Simulation summary

With DFT-HSE06, we obtain for complex of magnesium and an adjacent fourfold-coordinated vacancy in HfO2 with Δμ(O) set to −2 eV a depth of the first electron of 1.68 eV, a relaxation energy of the first electron of 1.27 eV and a correlation energy U of 0.417 eV.